Simulation summary

Within HISS, Al substituting for Ga, with H added, near the a-SiO₂/a-InGaZnO₄ interface (depth in a-InGaZnO₄ = 2.6 Å, relative to interface 1) (remark: one site in one model; not checked against measurements) is found to have a binding energy (positive if bound) relative to a free H atom (Fermi level at the VBM of amorphous InGaZnO4) of 6.17 eV, a binding energy (positive if bound) relative to a free H atom (Fermi level at mid-gap of amorphous InGaZnO4) of 4.39 eV and a binding energy (positive if bound) relative to a free H atom (Fermi level at the CBM of amorphous InGaZnO4) of 2.62 eV.
H-decorated O vacancy near the interface of amorphous Al₂O₃ on amorphous In₃GaZn₂O₈ (depth in a-Al₂O₃ = 0.4 Å, relative to interface 1) was studied in DFT-r2SCAN (remark: one site in one model; a lower structure may be missing; the passivant doesn't stay bonded at the defect; includes a wider rearrangement of the stack; its depth differs with its charge; not checked against measurements), where its binding energy (positive if bound) relative to a free H atom (Fermi level at the VBM of amorphous In3GaZn2O8) equals 4.19 eV, its binding energy (positive if bound) relative to a free H atom (Fermi level at mid-gap of amorphous In3GaZn2O8) equals 3.60 eV and its binding energy (positive if bound) relative to a free H atom (Fermi level at the CBM of amorphous In3GaZn2O8) equals 3.01 eV.
a Ge dangling bond with two Ge back bonds and one O back bond near the Ge(001)/HfO₂ interface after H addition (in the germanium layer, 0.3 Å away from interface 2 with HfO₂, bottom (001) face) was studied in DFT-HSE06 (remark: one site in one model; a lower structure may be missing; not checked against measurements), where its binding energy (positive if bound) relative to a free H atom (charge 0 before and after) equals 3.03 eV, its binding energy (positive if bound) relative to a free H atom (Fermi level at the VBM of Ge) equals 3.03 eV, its binding energy (positive if bound) relative to a free H atom (Fermi level at mid-gap of Ge) equals 2.72 eV and its binding energy (positive if bound) relative to a free H atom (Fermi level at the CBM of Ge) equals 2.39 eV.
a Si dangling bond with two Si back bonds and one O back bond near the Si(001)/Al₂O₃ interface after H addition (0.6 Å deep in Si, interface 1, top Al₂O₃/Si(001) interface) was studied in DFT-r2SCAN (remark: one site in one model; a lower structure may be missing; the same calculation in HSE06 missed its lab check), where its binding energy (positive if bound) relative to a free H atom (charge 0 before and after) equals 3.43 eV, its binding energy (positive if bound) relative to a free H atom (Fermi level at the VBM of Si) equals 3.10 eV, its binding energy (positive if bound) relative to a free H atom (Fermi level at mid-gap of Si) equals 3.43 eV and its binding energy (positive if bound) relative to a free H atom (Fermi level at the CBM of Si) equals 3.34 eV.
Within HISS, Al on Si's site with added H near the interface of nitrided SiO2 on the polar faces of 4H-SiC (3.1 Å into the 4H-SiC from interface 1, the Si face, (0001), of 4H-SiC against nitrided SiO2) (remark: one site in one model; not checked against measurements) is found to have a binding energy (positive if bound) relative to a free H atom (charge 0 before and after) of 3.57 eV, a binding energy (positive if bound) relative to a free H atom (Fermi level at the VBM of 4H-SiC) of 3.57 eV, a binding energy (positive if bound) relative to a free H atom (Fermi level at mid-gap of 4H-SiC) of 1.99 eV and a binding energy (positive if bound) relative to a free H atom (Fermi level at the CBM of 4H-SiC) of 0.15 eV.
Within DFT-HSE06, W substituting for Ga, with H added, near the a-Al₂O₃/a-InGa₃Zn₂O₈ interface (depth in a-InGa₃Zn₂O₈ = 0.6 Å, relative to interface 1) (remark: one site in one model; includes a wider rearrangement of the stack; the passivant doesn't stay bonded at the defect; an unsure charge correction; not checked against measurements) is found to have a binding energy (positive if bound) relative to a free H atom (Fermi level at the VBM of amorphous InGa3Zn2O8) of 7.25 eV, a binding energy (positive if bound) relative to a free H atom (Fermi level at mid-gap of amorphous InGa3Zn2O8) of 5.82 eV and a binding energy (positive if bound) relative to a free H atom (Fermi level at the CBM of amorphous InGa3Zn2O8) of 4.39 eV.
a regular Si-Si bond with added H near the interface of SiO2 on Si(001) (depth in a-SiO₂ = 0.2 Å, relative to interface 2) was studied in HISS (remark: one site in one model; the passivant doesn't stay bonded at the defect; not checked against measurements), where its binding energy (positive if bound) relative to a free H atom (Fermi level at the CBM of Si) equals 1.39 eV.
an As dangling bond (backed by one Al, one Ga and one In) with added H near the interface of Al2O3 on As-terminated In0.5Ga0.5As(001) (d = 1.1 Å into In₀.₅Ga₀.₅As, interface 1: upper As-term. In₀.₅Ga₀.₅As(001)/Al₂O₃) was studied in HISS (remark: one site in one model; a lower structure may be missing; not checked against measurements), where its binding energy (positive if bound) relative to a free H atom (charge 0 before and after) equals 2.87 eV, its binding energy (positive if bound) relative to a free H atom (Fermi level at the VBM of In0.5Ga0.5As) equals 2.20 eV, its binding energy (positive if bound) relative to a free H atom (Fermi level at mid-gap of In0.5Ga0.5As) equals 2.61 eV and its binding energy (positive if bound) relative to a free H atom (Fermi level at the CBM of In0.5Ga0.5As) equals 2.80 eV.
Within DFT-r2SCAN, W substituting for Ga, with H added, near the a-HfO₂/a-InGaZnO₄ interface (depth in a-InGaZnO₄ = 2.8 Å, relative to interface 1) (remark: one site in one model; includes a wider rearrangement of the stack; an unsure charge correction; not checked against measurements) is found to have a binding energy (positive if bound) relative to a free H atom (Fermi level at the VBM of amorphous InGaZnO4) of 5.35 eV, a binding energy (positive if bound) relative to a free H atom (Fermi level at mid-gap of amorphous InGaZnO4) of 4.59 eV and a binding energy (positive if bound) relative to a free H atom (Fermi level at the CBM of amorphous InGaZnO4) of 3.84 eV.
a Si dangling bond (backed by three N) with added H near the interface of SiO2 on Si3N4 (model 2) (2.3 Å into the amorphous Si3N4 from interface 1) was studied in DFT-HSE06 (remark: one site in one model; a lower structure may be missing; not checked against measurements), where its binding energy (positive if bound) relative to a free H atom (charge 0 before and after) equals 4.05 eV, its binding energy (positive if bound) relative to a free H atom (Fermi level at the VBM of amorphous Si3N4) equals 2.66 eV, its binding energy (positive if bound) relative to a free H atom (Fermi level at mid-gap of amorphous Si3N4) equals 4.05 eV and its binding energy (positive if bound) relative to a free H atom (Fermi level at the CBM of amorphous Si3N4) equals 2.29 eV.
N substituting for O, with H added, near the a-Al₂O₃/a-InGaZnO₄ interface (depth in a-InGaZnO₄ = 2.5 Å, relative to interface 1) was studied in DFT-r2SCAN (remark: one site in one model; a nearby site is lower; a lower state of another sort isn't counted; includes a wider rearrangement of the stack; the passivant doesn't stay bonded at the defect; its depth differs with its charge; not checked against measurements), where its binding energy (positive if bound) relative to a free H atom (charge +2 before and after) equals 3.68 eV.
Within HISS, H-decorated O vacancy near the interface of amorphous HfO₂ on amorphous InGa₃Zn₂O₈ (depth in a-HfO₂ = 1.0 Å, relative to interface 1) (remark: one site in one model; includes a wider rearrangement of the stack; a lower structure may be missing; the passivant doesn't stay bonded at the defect; not checked against measurements) is found to have a binding energy (positive if bound) relative to a free H atom (Fermi level at the VBM of amorphous InGa3Zn2O8) of 5.96 eV, a binding energy (positive if bound) relative to a free H atom (Fermi level at mid-gap of amorphous InGa3Zn2O8) of 4.05 eV and a binding energy (positive if bound) relative to a free H atom (Fermi level at the CBM of amorphous InGa3Zn2O8) of 2.15 eV.
Ge substituting for Zn, with H added, near the a-HfO₂/a-InGaZn₄O₇ interface (depth in a-InGaZn₄O₇ = 2.3 Å, relative to interface 1) was studied in DFT-HSE06 (remark: one site in one model; not checked against measurements), where its binding energy (positive if bound) relative to a free H atom (Fermi level at the VBM of amorphous InGaZn4O7) equals 5.50 eV, its binding energy (positive if bound) relative to a free H atom (Fermi level at mid-gap of amorphous InGaZn4O7) equals 4.26 eV and its binding energy (positive if bound) relative to a free H atom (Fermi level at the CBM of amorphous InGaZn4O7) equals 3.02 eV.
a Si dangling bond (backed by two Si and one Ge) with added H near the interface of SiO2 on Si0.75Ge0.25(110) strained to Si (at a depth of 0.9 Å in the Si₀.₇₅Ge₀.₂₅ from interface 2) was studied in HISS (remark: one site in one model; a lower structure may be missing; the same calculation in HSE06 missed its lab check), where its binding energy (positive if bound) relative to a free H atom (charge 0 before and after) equals 3.39 eV, its binding energy (positive if bound) relative to a free H atom (Fermi level at the VBM of Si0.75Ge0.25) equals 3.36 eV, its binding energy (positive if bound) relative to a free H atom (Fermi level at mid-gap of Si0.75Ge0.25) equals 3.39 eV and its binding energy (positive if bound) relative to a free H atom (Fermi level at the CBM of Si0.75Ge0.25) equals 3.39 eV.
Within HISS, an O vacancy with added H near the interface of amorphous HfO2 on amorphous In3GaZn2O8 (0.5 Å into the amorphous In3GaZn2O8 from interface 2) (remark: one site in one model; the defect moves or rebonds away from this site; a lower structure may be missing; the passivant doesn't stay bonded at the defect; includes a wider rearrangement of the stack; not checked against measurements) is found to have a binding energy (positive if bound) relative to a free H atom (Fermi level at the VBM of amorphous In3GaZn2O8) of 5.26 eV and a binding energy (positive if bound) relative to a free H atom (Fermi level at mid-gap of amorphous In3GaZn2O8) of 3.66 eV.
an O vacancy with added H near the interface of HfO2 on Si(001) (0.3 Å into the amorphous HfO2 from interface 1, the upper (001) face of Si against HfO2) was studied in HISS (remark: one site in one model; the defect moves or rebonds away from this site; a nearby site is lower; not checked against measurements), where its binding energy (positive if bound) relative to a free H atom (charge 0 before and after) equals 1.43 eV and its binding energy (positive if bound) relative to a free H atom (Fermi level at the CBM of Si) equals 1.94 eV.
an O dangling bond (backed by two Hf) with added H near the interface of amorphous HfO2 on monolayer WSe2 (1.4 Å into the amorphous HfO2 from interface 2) was studied in HISS (remark: one site in one model; a lower structure may be missing; not checked against measurements), where its binding energy (positive if bound) relative to a free H atom (charge 0 before and after) equals 5.48 eV, its binding energy (positive if bound) relative to a free H atom (Fermi level at the VBM of monolayer WSe2) equals 4.30 eV, its binding energy (positive if bound) relative to a free H atom (Fermi level at mid-gap of monolayer WSe2) equals 3.39 eV and its binding energy (positive if bound) relative to a free H atom (Fermi level at the CBM of monolayer WSe2) equals 2.48 eV.
Within HISS, an O vacancy with added H near the interface of amorphous Al2O3 on bixbyite In2O3(001) (7.3 Å into the bixbyite In2O3 from interface 1) (remark: one site in one model; not checked against measurements) is found to have a binding energy (positive if bound) relative to a free H atom (charge +1 before and after) of 3.08 eV and a binding energy (positive if bound) relative to a free H atom (Fermi level at the CBM of bixbyite In2O3) of 2.91 eV.
H-decorated O vacancy near the interface of amorphous Al₂O₃ on amorphous SiO₂ (depth in a-Al₂O₃ = 0.6 Å, relative to interface 1) was studied in DFT-HSE06 (remark: one site in one model; not checked against measurements), where its binding energy (positive if bound) relative to a free H atom (charge 0 before and after) equals 1.30 eV.
Within HSE06+D3(BJ), Cl on S's site with added H near the interface of amorphous HfO2 on monolayer MoS2 (1.3 Å into the monolayer MoS2 from interface 1) (remark: one site in one model; includes a wider rearrangement of the stack; a broken-symmetry spin state; its depth differs with its charge; not checked against measurements) is found to have a binding energy (positive if bound) relative to a free H atom (charge -2 before and after) of 1.74 eV.
Within DFT-r2SCAN, H-decorated O vacancy near the interface of amorphous Al₂O₃ on amorphous InGaZn₄O₇ (depth in a-Al₂O₃ = 0.7 Å, relative to interface 1) (remark: one site in one model; includes a wider rearrangement of the stack; not checked against measurements) is found to have a binding energy (positive if bound) relative to a free H atom (charge +1 before and after) of 3.66 eV.
an O vacancy with added H near the interface of Al2O3 on GaN(0001) (0.8 Å into the amorphous Al2O3 from interface 1, the Ga face, (0001), of GaN against Al2O3) was studied in HISS (remark: one site in one model; not checked against measurements), where its binding energy (positive if bound) relative to a free H atom (charge +1 before and after) equals 3.67 eV and its binding energy (positive if bound) relative to a free H atom (Fermi level at the CBM of GaN) equals 1.91 eV.
an N dangling bond (back-bonded to two Si atoms) with added H near the Si₃N₄/Si(001) interface (depth in a-Si₃N₄ = 3.4 Å, relative to interface 1) was studied in DFT-r2SCAN (remark: one site in one model; a lower structure may be missing; not checked against measurements), where its binding energy (positive if bound) relative to a free H atom (Fermi level at the VBM of Si) equals 3.93 eV, its binding energy (positive if bound) relative to a free H atom (Fermi level at mid-gap of Si) equals 3.55 eV and its binding energy (positive if bound) relative to a free H atom (Fermi level at the CBM of Si) equals 3.17 eV.
H-decorated O vacancy near the interface of amorphous HfO₂ on amorphous In₂O₃ (depth in a-HfO₂ = 5.4 Å, relative to interface 1) was studied in DFT-HSE06 (remark: one site in one model; not checked against measurements), where its binding energy (positive if bound) relative to a free H atom (charge +1 before and after) equals 3.78 eV.